Calculated properties

PET-OMat-S (machine-learned potential) run on Zn3BeS4 (R3m, #160) finished: energy relative to the P-43m structure = 18.66 meV/atom
PBEsol run on SrCaNCl (P63mc) finished: theoretical smallest direct gap = 2.135 eV
PBEsol run on Al3Ga2InP6 (P3m1, #156) finished: formation energy = -0.4 eV per atom
Stillinger-Weber (force field) run on ZnHg2Se2Te (I-4m2, #119) finished: lowest optical phonon at the zone centre (negative if imaginary) = 47.40 cm⁻¹
HSE12s run on Li2CaOTe (P4/mmm), on the lattice of Li2CaOSe finished: theoretical band gap = 2.4 eV
evGW@r²SCAN run on TiAl2CaO6 (R3, #146) finished: theoretical band gap = 6.9 eV
PBEsol run on Cd2SeO (P-4m2, #115) finished: highest zone-centre vibration of the computed cell = 381.5 cm⁻¹
HSE06+D3(BJ) run on skippenite (Bi2Se2Te) (R-3m), +2.4% shear strain between [1-100] and [11-20] finished: lowest optical phonon at the zone centre (negative if imaginary) = 45.19 cm⁻¹
HSEsol run on NbIn6SbTe4 (C2/m, #12) finished: density of states within about 0.4 eV of the Fermi level = 0.297 states/eV per atom
TM run on CuSr2 (Fm-3m, #225) finished: mean Fermi velocity = 3.585 10⁵ m/s
r2SCAN run on HgPb3Se2Te2 (P3m1, #156) finished: density = 6.396 g/cm³, mean distance to the nearest neighbour = 2.907 Å, lattice constant a = 4.578 Å, lattice constant c = 17.67 Å, mean distance from the Pb site to its 4 nearest neighbours = 3.054 Å
PET-OMAD-S (machine-learned potential) run on AlIn2Ir3 (P4/mmm, #123) finished: lowest optical phonon at the zone centre (negative if imaginary) = 57.84 cm⁻¹